First-principles data

r²SCAN predicts that Ti₂Mn₂RuIrSi₂ (P4̄m2) has a spin wave stiffness D of 741 meV Å² and an exchange stiffness parameter of 2.7 pJ/m.
r2SCAN+rVV10 gives Ba₄Pt (Cmce) an average QTAIM atomic volume of Ba of 53.6 Å3 and an average QTAIM atomic volume of Pt of 48.4 Å3.
r2SCAN + spin-orbit coupling predicts that La12Co6Sn (Im-3) has a magnetocrystalline anisotropy K of 0.062 MJ/m³ and a MCA energy of 0.034 meV per magnetic atom.
r2SCAN+rVV10 gives ordered CuAlTe₁.₅Se₀.₅ (C2) a 1D u_rms(Cu) at 0 K of 0.052 Å, a 1D u_rms(Al) at 0 K of 0.053 Å, a 1D u_rms(Te) at 0 K of 0.039 Å and a 1D u_rms(Se) at 0 K of 0.043 Å.
r²SCAN gives V₂CSe₂ (R3̄m) (remark: The state that began with all its spins parallel has lost its moments, and lies 0.8 meV per spin above this order in r2SCAN+rVV10, which is far less than parallel spins do in the model. So its spins don't follow the model, and none of these values can be relied on) a mean spins by Hirshfeld partitioning (V) of 0.25 μB.
r²SCAN gives Ti2Co2Au (P4/mbm) a principal EFG component Vzz at the Au site of 29.0 ×10²¹ V/m², an Au quadrupolar asymmetry parameter ηQ of 0.00, an Au NQCC (absolute value) of 384 MHz and a frequency of the uppermost Au NQR line of 192 MHz.
r²SCAN gives K3B6O10Cl (R3m) (at 300 K) a heat-capacity-weighted anharmonic phonon linewidth as a percentage of frequency of 2.7.
HSE06 + spin-orbit coupling predicts that the Al₀.₁₂₅Ga₀.₈₇₅P₀.₆₈₇₅Sb₀.₃₁₂₅–GaAs heterointerface, strained to GaAs (001) (remark: the electron barrier from the first layer into the second and hole barrier from the first layer into the second missed their lab checks) has a barrier height for electrons going from Al₀.₁₂₅Ga₀.₈₇₅P₀.₆₈₇₅Sb₀.₃₁₂₅ to GaAs of -0.352 eV.
HSE06 + spin-orbit coupling predicts that valence-band holes in YBiMg₂O₆ (R3) (remark: The holes are so heavy that they may hop rather than move in bands, which the calculation assumes) has a thermoelectric power at 900 K and a carrier density of 1e+18 cm⁻³ of 930 uV/K, a thermoelectric power at 900 K and a carrier density of 1e+19 cm⁻³ of 731 uV/K, a thermoelectric power at 900 K and a carrier density of 1e+20 cm⁻³ of 533 uV/K and a thermoelectric power at 900 K and a carrier density of 1e+21 cm⁻³ of 334 uV/K.
r²SCAN predicts that Y3Mg2Ir2PtZn (Amm2) has an Ir NQCC (absolute value) of 353 MHz, a frequency of the uppermost Ir NQR line of 183 MHz, a principal EFG component Vzz at the Pt site of -12.5 ×10²¹ V/m² and a Pt quadrupolar asymmetry parameter ηQ of 0.20.
HSE06 + spin-orbit coupling predicts that holes in C2H6Ag2N12 (C2/c) has a thermoelectric power at 300 K and a carrier density of 1e+21 cm⁻³ of 44 uV/K.
r2SCAN with HSE06 band edges gives Gd substituting for Zn (Gd(Zn)) in chalcopyrite ZnSnN₂ (I4̄2d) (remark: further charges may be stable; 4f levels left out) a trap level Et − Ev (+/0) of 1.17 eV and a trap depth Ec − Et (+/0) of 0.01 eV.